reaction [Mn(H2O)6]²⁺(aq) + I⁻(aq) ⇌ [MnI(H2O)5]⁺(aq) + H2O | PBE0-D3(BJ)/SMD//B3LYP-D4 with no outer waters (remark: the same calculation in ωB97M-V/SMD missed its lab check; the method's mean absolute error on like measurements is 10.0 log units) | log10 of the stability constant at 25 °C 4.3
formation of [Au(CH2N5)2]⁻ from [Au(CH2N5)(H2O)] and CH2N5⁻ in aqueous solution with release of H2O, ligand, in any protonation state: 5-aminotetrazolate | PBE0-D3(BJ)/SMD//B3LYP-D4 with 12 explicit outer waters (remark: the same calculation in ωB97M-V/SMD missed its lab check; the method's mean absolute error on like measurements is 3.3 log units) | log10 of the stability constant at 25 °C 6.7
formation of the neutral complex [Ba(HPO4)(H2O)7] from [Ba(H2O)9]²⁺ and HPO4²⁻ with release of 2 H2O in aqueous solution, ligand, in any protonation state: phosphate | PBE0-D3(BJ)/SMD//B3LYP-D4 with 12 explicit outer waters (remark: the same calculation in ωB97M-V/SMD missed its lab check; the method's mean absolute error on like measurements is 3.3 log units) | log10 of the stability constant at 25 °C 0.3
aqueous-phase complex formation equilibrium [Ce(H2O)8]³⁺ + C3H5O3⁻ ⇄ [Ce(C3H5O3)(H2O)7]²⁺ + H2O, ligand, in any protonation state: L-lactate | ωB97M-V/SMD//B3LYP-D4 with 12 explicit outer waters (remark: this method missed its lab check; the method's mean absolute error on like measurements is 2.5 log units) | log10 of the stability constant at 25 °C 3.7 | standard-state reaction Gibbs free energy (25 °C) -21.1 kJ/mol
aqueous complex formation ([Co(CH2N5)(H2O)5]^2+ + CH2N5^- = [Co(CH2N5)(CH3N5)(OH)(H2O)3]^+ + H2O), ligand, in any protonation state: 5-aminotetrazolate | LC-ωPBE-D3(BJ)/SMD//B3LYP-D4 with no outer waters (remark: the same calculation in ωB97M-V/SMD missed its lab check; the method's mean absolute error on like measurements is 10.4 log units; a ligand is largely a radical, so the oxidation state is only formal) | log10 of the stability constant at 25 °C 10.5
[Ir(H2O)6]³⁺(aq) + C2H4NO2⁻(aq) ⇌ [Ir(C2H4NO2)(H2O)4]²⁺(aq) + 2 H2O, ligand, in any protonation state: glycinate | PBE0-D3(BJ)/SMD//B3LYP-D4 with no outer waters (remark: the same calculation in ωB97M-V/SMD missed its lab check; the method's mean absolute error on like measurements is 10.0 log units) | log10 of the stability constant at 25 °C 32.3
[Mn(H2O)6]³⁺(aq) + C5H7O2⁻(aq) ⇌ [Mn(C5H7O2)(H2O)4]²⁺(aq) + 2 H2O, ligand, in any protonation state: acetylacetonate | LC-ωPBE-D3(BJ)/SMD//B3LYP-D4 with no outer waters (remark: the same calculation in ωB97M-V/SMD missed its lab check; the method's mean absolute error on like measurements is 10.4 log units) | log10 of the stability constant at 25 °C 34.0
aqueous complex formation ([VO(H2O)5]^2+ + C2H3O2^- = [VO(C2H3O2)(H2O)4]^+ + H2O), ligand, in any protonation state: acetate | ωB97M-V/SMD//B3LYP-D4 with 12 explicit outer waters (remark: this method missed its lab check; the method's mean absolute error on like measurements is 2.5 log units; a structure keeps a stray imaginary mode) | log10 of the stability constant at 25 °C 5.1 | standard-state reaction Gibbs free energy (25 °C) -29.0 kJ/mol
ligand exchange reaction [Au(H2O)2]⁺ + Br⁻ → [AuBr(H2O)] + H2O in water | ωB97M-V/SMD//B3LYP-D4 with 12 explicit outer waters plus a DLPNO-CCSD(T) correction found without them (remark: the same calculation in ωB97M-V/SMD missed its lab check; the method's mean absolute error on like measurements is 2.3 log units) | log10 of the stability constant at 25 °C 12.3
complexation reaction [Co(C2H7NO)(H2O)4]³⁺ + C2H7NO = [Co(C2H7NO)2(H2O)2]³⁺ + 2 H2O in water, ligand, in any protonation state: ethanolamine | PBE0-D3(BJ)/SMD//B3LYP-D4 with 12 explicit outer waters (remark: the same calculation in ωB97M-V/SMD missed its lab check; the method's mean absolute error on like measurements is 3.3 log units) | log10 of the stability constant at 25 °C 12.6
displacement of 2 H2O from aqueous [Ru(C3H2O4)(H2O)4] by C3H2O4²⁻ to form [Ru(C3H2O4)2(H2O)2]²⁻, ligand, in any protonation state: malonate | ωB97M-V/C-PCM//B3LYP-D4 with no outer waters (remark: the same calculation in ωB97M-V/SMD missed its lab check) | log10 of the stability constant at 25 °C 14.9
the aqueous equilibrium [FeI(H2O)5]²⁺ + I⁻ ⇌ [FeI2(H2O)4]⁺ + H2O | ωB97M-V/SMD//B3LYP-D4 with no outer waters (remark: this method missed its lab check; the method's mean absolute error on like measurements is 9.3 log units) | log10 of the stability constant at 25 °C 5.7 | standard-state reaction Gibbs free energy (25 °C) -32.7 kJ/mol